an O dangling bond on an O with a single Al neighbor near the interface of amorphous Al₂O₃ on single-layer WSe₂ (1.1 Å into the amorphous Al2O3 from interface 2, total charge 0, reaction: O-H + H′2 → O-H′ + HH′) was studied in RPBE (remark: one path at one site in one model; not checked against measurements), where its IS energy vs. isolated neutral passivated site + H₂(g) equals 0.47 eV, its transition state (TS) energy with the non-interacting neutral passivated defect and H₂ gas molecule as the reference equals 2.29 eV and its FS energy vs. lone neutral passivated center and H₂(g) equals 0.47 eV.

Within RPBE, a Si dangling bond (backed by three Si, a centre of the Pb family) near the interface of SiO₂/Si(001) (model 3) (0.9 Å into the Si from interface 1, total charge 0, reaction: Si-H + H′2 → Si-H′ + HH′) (remark: one path at one site in one model; the same calculation in HSE06 missed its lab check) is found to have an IS energy vs. isolated neutral passivated site + H₂(g) of 0.35 eV, a transition state (TS) energy with the non-interacting neutral passivated defect and H₂ gas molecule as the reference of 2.83 eV and a FS energy vs. lone neutral passivated center and H₂(g) of 0.54 eV.

Within HSE06, a Si dangling bond back-bonded to three N atoms near the interface of Si₃N₄ on the polar faces of Al₀.₂₅Ga₀.₇₅N (1.0 Å into the amorphous Si3N4 from interface 2, the N face, (000-1), of Al0.25Ga0.75N against Si3N4, total charge 0, reaction: Si-H + H′2 → Si-H′ + HH′) (remark: one path at one site in one model; not checked against measurements) is found to have an IS energy vs. isolated neutral passivated site + H₂(g) of 0.88 eV, a transition state (TS) energy with the non-interacting neutral passivated defect and H₂ gas molecule as the reference of 2.67 eV and a FS energy vs. lone neutral passivated center and H₂(g) of 0.21 eV.

Within HISS, an O dangling bond on an O with a single Si neighbor near the interface of amorphous SiO₂ on single-layer MoS₂ (1.6 Å into the amorphous SiO2 from interface 1, total charge 0, reaction: O-H + H′2 → O-H′ + HH′) (remark: one path at one site in one model; the same calculation in HSE06 missed its lab check) is found to have an IS energy vs. isolated neutral passivated site + H₂(g) of -0.05 eV, a transition state (TS) energy with the non-interacting neutral passivated defect and H₂ gas molecule as the reference of 2.26 eV and a FS energy vs. lone neutral passivated center and H₂(g) of -0.05 eV.